According to r²SCAN, tetragonal P42/nmc ZrO₂ with Mg substituting 6.25% of the cation sites and charge-compensating vacancies on 3.12% of the O sites (film constrained in plane to the (111) net of the polar phase, biaxially strained by +2%, own lowest-energy orientation, alloy modeled by one Zr₃₀Mg₂O₆₂ SQS) (remark: the same calculation in r2SCAN+rVV10 missed its lab check; the tetragonal cell is distorted, and is tetragonal only on average) has a relative phase energy with the monoclinic film taken as zero of -15.6 meV per formula unit.